First-principles data

[r2SCAN] scheelite-type ytterbium orthophosphate: in-plane (ab) hole effective mass = 4.0 mₑ, mh* along c = 7.3 mₑ
[r2SCAN] cubic RaNbO₃ (space group Pm3̄m): Bader partial charge averaged over Ra sites = 1.60 e, Bader partial charge averaged over Nb sites = 2.45 e, Bader partial charge averaged over O sites = -1.35 e
[r2SCAN+rVV10] monoclinic Na₂Sr₃PaSe₆ (space group C2/m): V/N = 28 Å^3/atom
[r2SCAN] Rb3Y2(BO3)3 (space group Pna21): mean Rb Bader volume = 24.8 Å3, mean Y Bader volume = 12.5 Å3, mean B Bader volume = 1.6 Å3, mean O Bader volume = 16.7 Å3